{"formula": "Al2(CN2)3", "sg": "R-3c", "xc": "r²SCAN", "energy above hull [meV/atom]": 70, "cohesive energy [eV/atom]": 5.87, "density [g/cm³]": 2.47}